Relaxed structures from a DFT study of the reaction MoCl4* + H* → MoCl3* + HCl* on Si-terminated tetragonal MoSi2(112) precovered with 7.3 H per nm²

They can include metastable forms and reference structures, such as a clean host or a free molecule. Learned potentials proposed many of the starting structures, and made any amorphous part.

A slab (H9Mo24Si60), relaxed in rev-vdW-DF2 with the first 48 atoms held:
93
Lattice="12.8556 0 0 -3.222 9.6417 0 0 0 25" pbc="T T F"
Si 3.178 3.18 6
Si 9.606 3.18 6
Si -0.039 6.394 6
Si 6.389 6.394 6
Si 3.172 9.608 6
Si 9.6 9.608 6
Si 5.609 2.397 6.673
Si 12.036 2.397 6.673
Si 2.392 5.611 6.673
Si 8.82 5.611 6.673
Si -0.825 8.825 6.673
Si 5.603 8.825 6.673
Mo 1.581 1.583 7.321
Mo 8.009 1.583 7.321
Mo 4.793 4.797 7.321
Mo 11.22 4.797 7.321
Mo 1.576 8.011 7.321
Mo 8.004 8.011 7.321
Si 3.982 0.769 7.968
Si 10.41 0.769 7.968
Si 0.765 3.983 7.968
Si 7.193 3.983 7.968
Si 3.977 7.197 7.968
Si 10.404 7.197 7.968
Si 3.196 3.199 8.641
Si 9.624 3.199 8.641
Si -0.02 6.413 8.641
Si 6.407 6.413 8.641
Si 3.191 9.627 8.641
Si 9.619 9.627 8.641
Mo 5.597 2.385 9.289
Mo 12.024 2.385 9.289
Mo 2.38 5.599 9.289
Mo 8.808 5.599 9.289
Mo -0.836 8.813 9.289
Mo 5.591 8.813 9.289
Si 1.57 1.571 9.937
Si 7.997 1.571 9.937
Si 4.781 4.785 9.937
Si 11.209 4.785 9.937
Si 1.564 7.999 9.937
Si 7.992 7.999 9.937
Si 4 0.787 10.609
Si 10.428 0.787 10.609
Si 0.784 4.001 10.609
Si 7.212 4.001 10.609
Si 3.995 7.215 10.609
Si 10.423 7.215 10.609
Mo 3.183 3.179 11.22
Mo 9.605 3.196 11.274
Mo -0.034 6.414 11.278
Mo 6.415 6.399 11.264
Mo 3.175 9.632 11.265
Mo 9.617 9.613 11.272
Si 5.603 8.834 11.842
Si 5.544 2.432 11.912
Si 12.047 2.391 11.854
Si 2.422 5.564 11.899
Si 8.824 5.604 11.87
Si -0.812 8.821 11.884
Si 1.605 1.622 12.674
Si 8.001 1.586 12.714
Si 4.795 4.819 12.662
Si 11.211 4.807 12.737
Si 1.568 8.008 12.721
Si 8.008 8.012 12.725
Mo 4.021 0.802 13.207
Mo 10.442 0.812 13.192
Mo 0.806 4.01 13.172
Mo 7.213 4.016 13.191
Mo 4.022 7.242 13.157
Mo 10.436 7.225 13.216
Si 12.802 0.024 13.836
Si 6.392 6.381 13.833
Si 3.188 9.57 13.819
Si 9.564 3.239 13.861
Si -0.075 6.434 13.856
Si 11.925 2.671 14.33
H 4.058 4.097 14.329
Si 5.691 8.805 14.314
Si 2.938 2.97 14.351
Si 5.881 2.18 14.499
Si 8.757 5.775 14.495
Si 2.202 5.884 14.473
Si -1.009 9.125 14.5
H 3.836 0.381 14.901
H 6.676 3.804 14.861
H 10.089 7.078 14.93
H 2.732 2.752 15.832
H 5.794 2.143 16
H 8.681 5.659 15.99
H 2.324 5.783 15.976
H -1.048 9.01 15.996
